First-principles data

* low-density amorphous InGaZnO₄ (5.53 g/cm³), In atom (bonded to 4 O; 3.59 Å from the defect) at interstitial H (charge -1; as H on metal; nearest metals In at 1.8 Å, In at 2.3 Å, Ga at 3.2 Å, Zn at 3.5 Å and Ga at 3.5 Å): HSE06 on r²SCAN geometries (remark: such values missed their lab check, which had only other elements; a learned potential made the glass; usually not the lowest form at this charge) QCC C_Q for In-115 184 MHz
* gas-phase reaction SbH2Ph → SbH2 + Ph: ωB97M(2)//PBE0-D3(BJ) (remark: not checked against measurements) bond-breaking enthalpy at 298 K 285.5 kJ mol⁻¹